Calculated properties

2L WS2 (3R, AbA/BcB), stacking listed bottom to top, anions in uppercase by HSE06 on r²SCAN+rVV10 geometries (remark: not checked against measurements) → splitting of the top two valence bands at K 54 meV, mean electrostatic potential at the upper layer's atoms minus the lower's -47.3 mV
2L MoSe2 (3R, AbA/BcB), compressed along the stacking direction at 8 GPa, stacking written bottom first, anions in caps by rev-vdW-DF2 with spin-orbit coupling (remark: not checked against measurements) → splitting of the top two valence bands at K 151 meV, mean electrostatic potential at the upper layer's atoms minus the lower's -118.3 mV